{"formula": "CoFeF4", "sg": "P21/c", "xc": "r2SCAN+U", "calculated band gap [eV]": 2.77}